Simulation summary

| Crystal | Symmetry | Case | Theory | Remark | Result |
|---|---|---|---|---|---|
| TaWC2 | Pmm2, no. 25 | biaxially strained by +2% in the (001) plane, cell otherwise fixed | DFT (PBE) | - | theoretical electronic band gap 0.00 eV |
| ScCu2GaO4 | P-3m1 | - | DFT (PBE) | - | G_H 49.83 GPa; Hill Young's modulus E_H 133.6 GPa; c11 200.4 GPa; c12 74.15 GPa; c13 94.54 GPa |
| cubic perovskite SrSnO3 | - | - | DFT (PBE) | without LO-TO splitting | highest-frequency Γ mode without LO–TO splitting 655 1/cm |
| GdIr3 | R-3m, no. 166 | - | PET-OMat-S (machine-learned potential) | - | volume per atom 18.0 Å^3/atom |